1. Ba2GeAs2 (P21/c): derived from AMSET without the carriers' screening of phonons (r²SCAN's bands fitted to HSE06's, with spin-orbit coupling), and from the phonons' Boltzmann equation (r²SCAN+rVV10) peak figure of merit with holes at 900 K for the lattice scaled from 300 K 0.53
2. chalcopyrite SnZnP₂ (I4̄2d, no. 122): derived from AMSET without the carriers' screening of phonons (r²SCAN's bands fitted to HSE06's, with spin-orbit coupling), and from the phonons' Boltzmann equation (r²SCAN) peak figure of merit with holes at 900 K for the lattice scaled from 300 K 0.443
3. Mg₂AsN₃ (Cmc2₁, no. 36): derived from AMSET without the carriers' screening of phonons (r²SCAN's bands fitted to HSE06's, with spin-orbit coupling), and from the phonons' Boltzmann equation (r²SCAN) peak figure of merit with holes at 900 K for the lattice scaled from 300 K 0.0467
4. MgTeO₄ (P2₁/c, no. 14), temperature: 900, bands: hse06, carriers: holes, doping: 19: derived from AMSET without the carriers' screening of phonons (r²SCAN's bands fitted to HSE06's, with spin-orbit coupling), and from the phonons' Boltzmann equation (r²SCAN+rVV10) peak figure of merit with holes at 900 K for the lattice scaled from 300 K 0.0275
5. Sn₂Ca₃O₇ (Cmc2₁, no. 36): derived from AMSET without the carriers' screening of phonons (r²SCAN's bands fitted to HSE06's, with spin-orbit coupling), and from the phonons' Boltzmann equation (r²SCAN) peak figure of merit with holes at 900 K for the lattice scaled from 300 K 0.0335
6. MgAgAs-type PtTiGe: derived from AMSET without the carriers' screening of phonons (r²SCAN's bands fitted to HSE06's, with spin-orbit coupling), and from the phonons' Boltzmann equation (r²SCAN) peak figure of merit with holes at 900 K for the lattice scaled from 300 K 0.4642
7. Sc₃BiS₆ (P2₁/m, no. 11): derived from AMSET without the carriers' screening of phonons (r²SCAN's bands fitted to HSE06's, with spin-orbit coupling), and from the phonons' Boltzmann equation (r²SCAN) peak figure of merit with holes at 900 K for the lattice scaled from 300 K 0.339
8. In₂TeS₂ (I4₁md, no. 109): derived from AMSET without the carriers' screening of phonons (r²SCAN's bands fitted to HSE06's, with spin-orbit coupling), and from the phonons' Boltzmann equation (r²SCAN+rVV10) peak figure of merit with holes at 900 K for the lattice scaled from 300 K 0.215